DFT results

At the DFT-r2SCAN level, EuMnOTe2 in C2/m, #12 shows an electron occupation of the 2p subshell per oxygen atom of 4.9, an occupied O 2p band centre relative to E_F of -4.01 eV, an electron occupation of the 5s subshell per tellurium atom of 1.8, an occupied Te 5s band centre relative to E_F of -11.23 eV, an electron occupation of the 5p subshell per tellurium atom of 4.4 and an occupied Te 5p band centre relative to E_F of -2.75 eV. At the DFT-r2SCAN level, CuLiPuSe3 in Cmcm, #63 shows an electron occupation of the 3d subshell per copper atom of 9.6, an occupied Cu 3d band center relative to the valence band maximum of -2.25 eV, an electron occupation of the 6d subshell per plutonium atom of 2.5, an electron occupation of the 5f subshell per plutonium atom of 5.1, an occupied Pu 5f band center relative to the valence band maximum of -1.38 eV and an electron occupation of the 4p subshell per selenium atom of 4.6. At the DFT-r2SCAN level, Pd4PtZn5 in P4/mmm, #123 shows an electron occupation of the 4d subshell per palladium atom of 9.6, an occupied Pd 4d band centre relative to E_F of -3.33 eV, an electron occupation of the 5d subshell per platinum atom of 9.3, an occupied Pt 5d band centre relative to E_F of -3.55 eV, an electron occupation of the 3d subshell per zinc atom of 10 and an occupied Zn 3d band centre relative to E_F of -7.50 eV. At the DFT-r2SCAN level, Ce3In3Ru2 in C2/m, #12 shows an electron occupation of the 5d subshell per cerium atom of 2.3, an occupied Ce 5d band centre relative to E_F of -2.36 eV, an electron occupation of the 4f subshell per cerium atom of 1.1, an occupied Ce 4f band centre relative to E_F of -1.11 eV, an electron occupation of the 4d subshell per ruthenium atom of 7.2 and an occupied Ru 4d band centre relative to E_F of -2.70 eV. According to r²SCAN+rVV10, C15H10Br2O in P-1, #2 has an electron occupation of the 2p subshell per carbon atom of 2.8, an occupied C 2p band center relative to the valence band maximum of -4.42 eV, an electron occupation of the 1s subshell per hydrogen atom of 0.7, an occupied H 1s band center relative to the valence band maximum of -5.92 eV, an electron occupation of the 2p subshell per oxygen atom of 4.7 and an occupied O 2p band center relative to the valence band maximum of -4.00 eV. At the DFT-r2SCAN level, C2PSTa4 in P-6m2, #187 shows an electron occupation of the 5d subshell per tantalum atom of 3.9, an occupied Ta 5d band centre relative to E_F of -4.49 eV, an electron occupation of the 2p subshell per carbon atom of 3.3, an occupied C 2p band centre relative to E_F of -5.55 eV, an electron occupation of the 3p subshell per phosphorus atom of 3.7 and an occupied P 3p band centre relative to E_F of -4.65 eV. According to DFT-r2SCAN, BaZn2In2 in P4/nmm has an electron occupation of the 5p subshell per barium atom of 6.0, an occupied Ba 5p band centre relative to E_F of -13.59 eV, an electron occupation of the 3d subshell per zinc atom of 10, an occupied Zn 3d band centre relative to E_F of -7.33 eV, an electron occupation of the 5s subshell per indium atom of 1.5 and an occupied In 5s band centre relative to E_F of -5.35 eV. At the DFT-r2SCAN level, Zr5NbZn4 in P4/mmm shows an electron occupation of the 4d subshell per zirconium atom of 3.4, an occupied Zr 4d band centre relative to E_F of -1.54 eV, an electron occupation of the 4d subshell per niobium atom of 4.4, an occupied Nb 4d band centre relative to E_F of -1.30 eV, an electron occupation of the 3d subshell per zinc atom of 9.9 and an occupied Zn 3d band centre relative to E_F of -7.19 eV.